Simulation summary

## Ba₂F₅ [Ibam, No. 72], (110) face, top layer F, then Ba
r2SCAN results
workfunction: 6.49 eV